A neutral B vacancy defect in NaPt3B (No. 191) (30-atom cell, chemical potentials of the pure elements) was studied in AM05 (remark: doubtful: it includes the strain energy of another functional's geometry), where its formation energy E_f equals 2.17 eV.